Computed values

A surface W atom (bonded to 10 W, and to 3 C of the adsorbate; 0.1 Å above the adsorbate-free surface's top heavy atom) beside intact adsorbed Ru(EtCp)2 on W(110) (clean surface) (coverage 0.88 per nm²) was studied in r2SCAN+rVV10 (remark: partly dissociated, with a bond stretched by over 18%), where its shortest bond length W-W equals 2.74 Å, its longest bond length W-W equals 3.17 Å, its shortest bond length W-C (to the adsorbate) equals 2.10 Å and its longest bond length W-C (to the adsorbate) equals 2.42 Å.